Simulation summary

DFT-PBEsol run on zinc-blende GaP (F-43m), at 1 GPa finished: B0 = 89 GPa; vs experimental value: GaP (F-43m) at ambient pressure: bulk modulus = 88.3 GPa